Computed values

formula	symmetry	method	formation energy [eV per atom]
Rh₆Cu₃Sn₂Si	No. 71	optPBE-vdW	-0.36